Calculated properties

crystal  space group  case  method  remark  result
LaTh3Al8  Pmmn, orthorhombic  -  r2SCAN  the magnetic order is undecided  max. atomic moment 0.19 μ_B; magnetisation μ0M 0.01 T; magnitude of the spin polarization at the Fermi level 17 %
Hf7AsO16  P1  -  r2SCAN  -  formation enthalpy -3.43 eV per atom
Li2Si4O9  P-1  -  HSE06  -  calculated E_gap 7.05 eV
Zn3WN4  Pmn21, orthorhombic  -  an optimally tuned hybrid (PBE-based)  -  tuned amount of Fock exchange in the short range 17.2 %; mean-square spread of the Wannier orbital chosen for optimal tuning 1.66 Å²
W35C36 (201) surface  Cm, monoclinic  -  r2SCAN  -  surface energy 3.51 J/m^2
SrCaS2  R-3m  (10-14) surface  r2SCAN+rVV10  -  valence band maximum below the vacuum level 4.89 eV
Zr2AlGeSi2 (001) surface  Amm2, orthorhombic  -  r2SCAN  -  surface energy 1.75 J/m^2
Mg3W2N6  C2/m  -  r2SCAN  -  ρ 7.36 g/cm3; energy above the lowest-energy combination of other phases 224 meV atom⁻¹; E_coh 5.28 eV per atom
TiNi2Pt10Zn3  P4/mmm, tetragonal  -  r2SCAN  -  modulus of elasticity in shear 92 GPa; tensile modulus 243 GPa
HoCuZn2O4  P-3m1, trigonal  -  HSE06  -  atomic volume 13.4 Å^3/atom
Zr4As3  I-43d  interstitial He  r2SCAN  -  single-atom helium binding energy in the host -2.78 eV; partial atomic volume of a single added He atom 8.2 Å^3; total magnetic moment of the cell with one extra He atom relative to the pristine cell 0.00 μ_B
LuGaO3  P63cm, hexagonal  -  r2SCAN  -  formation enthalpy -2.97 eV per atom
AgZn2InS4 (101) surface  I-42m, tetragonal  -  r2SCAN  -  surface energy 0.52 J/m^2
Hf2Os4AlSb  P4/mmm  (112) surface  r2SCAN  -  surface energy 2.39 J/m^2
La4Y2O9  C2/m  no spin  r2SCAN  -  calculated E_gap 4.21 eV
B2ONF  Cmcm, orthorhombic  -  DD-r2SCANH  -  calculated E_gap 9.04 eV
half-Heusler TiIrSb  F-43m, cubic  -  r2SCAN+rVV10  -  modulus of elasticity in shear 72 GPa; tensile modulus 190 GPa
SrLaYScO5Cl  Pcca, orthorhombic  -  r2SCAN+rVV10  -  net magnetization 0.00 μ_B/atom
Na2Si25C24H15I  P1, triclinic  -  r2SCAN  -  atomic volume 12.4 Å^3/atom
Sr3Ca2As3  P63/mcm, hexagonal  -  r2SCANh  -  formation enthalpy -1.29 eV per atom
zinc-blende BP  F-43m  -  G0W0 from r2SCAN  -  offset of the lowest direct bandgap above the fundamental bandgap in one-shot GW before excitonic corrections 2.37 eV
Sr3Ir2O9  R-3c  -  r2SCAN  -  bulk modulus B0 91 GPa
SrLu2O4  Pnma  -  an estimate of Ce³⁺'s light (r2SCAN+U ΔSCF and a learned potential's force constants)  -  estimated Stokes shift of the Ce³⁺ emission 0.30 eV; estimated PL linewidth of each Ce(III) doublet component at T = 300 K 233 meV
Y2ThPt  Pnma, orthorhombic  -  r2SCAN  -  formation enthalpy -0.69 eV per atom